DFT results

Crystal  Symmetry  Theory  Result
SmNiRuGe2  I-4m2  GGA-PBEsol  lattice constant a 4.019 Å; lattice constant c 10.53 Å; density 8.888 g/cm³; mean distance to the nearest neighbour 2.543 Å; shortest distance from Sm to its first shell of neighbours 3.139 Å; longest distance from Sm to its first shell of neighbours 3.312 Å
Sb3AsS6  P21/m  rev-vdW-DF2  lattice constant a 11.37 Å; lattice constant b 3.795 Å; lattice constant c 11.73 Å; density 4.298 g/cm³; mean distance to the nearest neighbour 2.512 Å; β of the conventional cell 105.1 °